Simulation summary

According to MACE-MPA-0 (machine-learned potential), ordered In0.6Ga0.4P0.6As0.4 (No. 160) has a C44 of 24.59 GPa, a polycrystalline Poisson's ratio ν (Hill average) of 0.310 and a hardness (Vickers, empirical estimate) of 4.267 GPa.

At the r²SCAN+D4 level, B6As (No. 166) shows an E_f of -0.2 eV/atom.

At the MACE-MPA-0 (machine-learned potential) level, CoCu2 (No. 225) (remark: without LO-TO splitting) shows a highest-frequency Γ mode without LO–TO splitting of 227 cm-1.

According to MACE-MPA-0 (machine-learned potential), a neutral missing As atom (VAs) in Ba4As3 (No. 220) (in the arsenic-rich limit, using a cell of 28 atoms) has a defect formation enthalpy ΔHf of 0.4 eV.

According to HSE06@PBE, a nanosheet of As2Te3 (No. 12) (4-layer slab) has an electron affinity (EA) of 4.2 eV.

According to DFT-PBEsol, the rutile HfO2(100) surface (slab thickness = 7.2 Å) has an ionization potential of 7.6 eV.

According to Stillinger-Weber (force field), ordered Zn0.5Hg0.5S (No. 115) has a volume of 22 Å3/atom.

According to SevenNet-0 (machine-learned potential), Ga4Al2P5As (Cm) has a bulk modulus K of 74 GPa.